We ran DFT-r2SCAN on Sr2RhPt3Si4 (space group P-4m2) and found that its ΔEf is -0.98 eV/atom. When Li4ScSbO6 (space group C2) is calculated with DFT-r2SCAN, the mean atomic volume is 9.7 A^3/atom. When Sc2I2Br (space group C2/m) is calculated with r2SCAN+rVV10, the conduction-band effective mass is 1.80 m0. When NiCu4Zn (space group C2/m) is calculated with DFT-r2SCAN, the mean atomic volume is 11.5 A^3/atom.